Compound & Functional & Remark & Result \\
\hline
R-3m LaCuO2(01-12) on R-3m SrNiF6(10-10) & r²SCAN+rVV10 with HSE06 band edges & - & valence band step from SrNiF6 to LaCuO2 2.64 eV; conduction band step from SrNiF6 to LaCuO2 2.62 eV \\
R-3c NdAlO3(0001)/R-3m AgScO2(0001) interface & r²SCAN+rVV10 with HSE06 band edges & 4f levels left out & valence band step from AgScO2 to NdAlO3 -1.31 eV; conduction band step from AgScO2 to NdAlO3 0.84 eV \\
R-3m Sr2NI(10-11) on I-42d MgGeP2(110) & r²SCAN+rVV10 with HSE06 band edges & - & valence band step from MgGeP2 to Sr2NI -0.03 eV; conduction band step from MgGeP2 to Sr2NI 0.69 eV \\
Pbam PbZrO3(001)/F-43m ScNiSb(100) interface & r²SCAN+rVV10 with HSE06 band edges & - & valence band step from ScNiSb to PbZrO3 -3.25 eV; conduction band step from ScNiSb to PbZrO3 -0.08 eV \\
P4/nmm LaCuOSe(100) on Fm-3m CsH(111) & r²SCAN+rVV10 with HSE06 band edges & - & valence band step from CsH to LaCuOSe 0.62 eV; conduction band step from CsH to LaCuOSe 0.02 eV \\
P43212 ZnP2(001) on Fm-3m CdO(100) & r²SCAN+rVV10 with HSE06 band edges & - & valence band step from CdO to ZnP2 0.99 eV; conduction band step from CdO to ZnP2 2.24 eV \\
C2/c SnNb2O6(100) on Fm-3m Rb2O(111) & r²SCAN+rVV10 with HSE06 band edges & - & valence band step from Rb2O to SnNb2O6 -0.45 eV; conduction band step from Rb2O to SnNb2O6 -0.72 eV \\
P-3m1 SrMg2As2(0001) on Pnma GeSe(100) & r²SCAN+rVV10 with HSE06 band edges & - & valence band step from GeSe to SrMg2As2 -0.09 eV; conduction band step from GeSe to SrMg2As2 0.44 eV \\
P-4m2 InGaP2(100) [zincblende (110)]/P6_3/m Si3N4(10-10) interface & r²SCAN+rVV10 with HSE06 band edges & - & valence band step from Si3N4 to InGaP2 0.64 eV; conduction band step from Si3N4 to InGaP2 -3.37 eV \\
Pm-3m LaAlO3(110)/F-43m GaP(110) interface & r²SCAN+rVV10 with HSE06 band edges & - & valence band step from GaP to LaAlO3 -3.41 eV; conduction band step from GaP to LaAlO3 -0.75 eV \\
P-4m2 InGaP2(100) [zincblende (110)] on F-43m GaP(110) & r²SCAN+rVV10 & not checked against measurements & valence band step from GaP to InGaP2 0.21 eV; conduction band step from GaP to InGaP2 -0.19 eV \\
P63mc CdSe(10-10) on P63/mmc GaS(0001) & r²SCAN+rVV10 with HSE06 band edges & - & valence band step from GaS to CdSe 0.00 eV; conduction band step from GaS to CdSe -0.82 eV \\
Pnma YF3(111)/F-43m CdTe(110) interface & r²SCAN+rVV10 with HSE06 band edges & - & valence band step from CdTe to YF3 -5.59 eV; conduction band step from CdTe to YF3 3.43 eV \\
Fm-3m MgO(100)/R-3m CuGaO2(01-12) interface & r²SCAN+rVV10 with HSE06 band edges & - & valence band step from CuGaO2 to MgO -2.13 eV; conduction band step from CuGaO2 to MgO 2.12 eV \\
P4/nmm LaSF(001)/Pnma YCuS2(100) interface & r²SCAN+rVV10 with HSE06 band edges & - & valence band step from YCuS2 to LaSF -1.08 eV; conduction band step from YCuS2 to LaSF -1.37 eV \\
I-42d AgAlTe2(110)/I-42d AgGaTe2(110) interface, lattice match 4 & r²SCAN+rVV10 & this method missed its lab check & valence band step from AgGaTe2 to AgAlTe2 -0.42 eV; conduction band step from AgGaTe2 to AgAlTe2 0.54 eV \\